DFT results

amorphous InGaZnO4 of low density (5.53 g/cm³), O atom (bonded to 2 In, 1 Ga and 1 Zn; 3.64 Å from the defect) at interstitial H (charge -1; as a hydroxyl; nearest metals Zn at 2.4 Å, Ga at 2.4 Å, Ga at 2.5 Å, Ga at 2.6 Å and In at 2.7 Å); r2SCAN (remark: not checked against measurements; a learned potential made the glass; metals trap two of the electrons, and in HSE06 such forms are almost never as stable as charge +1; includes a lasting rearrangement of the glass; without the cell's charged background, about 0.2 eV higher per unit of positive charge; with the core hole its sign may differ); initial-state contribution to the O 1s binding energy shift from the average over O atoms in the defect-free film 0.54 eV; defect-induced initial-state shift in the O 1s binding energy of the same atom -0.16 eV